First-principles data

ordered Hf0.2Zr0.4Ti0.4O2 in R3m, no. 160, P = 10 GPa
functional: r²SCAN
lattice constant a: 3.498 Å
lattice constant c: 41.97 Å
density: 6.909 g/cm³
mean distance to the nearest neighbour: 2.076 Å
shortest distance from Ti to its first shell of neighbours: 1.949 Å
longest distance from Ti to its first shell of neighbours: 2.109 Å

Cu4Al in R-3m, no. 166
functional: GGA-PBEsol
lattice constant a: 2.612 Å
lattice constant c: 30.71 Å
density: 7.716 g/cm³
mean distance to the nearest neighbour: 2.531 Å
shortest distance from Cu to its first shell of neighbours: 2.514 Å
longest distance from Cu to its first shell of neighbours: 2.612 Å